Computed values

Calculations on the gas-phase reaction [PbH2]2 → 2 PbH2 with CCSD(T)//PBE0-D3(BJ) (remark: not checked against measurements) yield a dissociation enthalpy (T = 298 K) of 134.7 kJ/mol.
With ωB97M-V//PBE0-D3(BJ), we obtain for the gas-phase reaction [LiCl]2 → 2 LiCl a dissociation enthalpy (T = 298 K) of 208.8 kJ/mol, a ΔrG (298 K, 1 bar) of 169 kJ/mol, a ΔrG (500 K, 1 bar) of 142 kJ/mol and a ΔrG (700 K, 1 bar) of 116 kJ/mol.
With r²SCAN-D4//PBE0-D3(BJ), we obtain for the gas-phase reaction [GaMe2(NEtMe)]2 → 2 GaMe2(NEtMe) (remark: not checked against measurements) a dissociation enthalpy (T = 298 K) of 183.8 kJ/mol.
Calculations on the gas-phase reaction [In(NHMe)3]2 → 2 In(NHMe)3 with PBE0-D3(BJ) (remark: not checked against measurements) yield a dissociation enthalpy (T = 298 K) of 195.0 kJ/mol and a reaction entropy change at 298 K, 1 bar of 213 J/(mol K).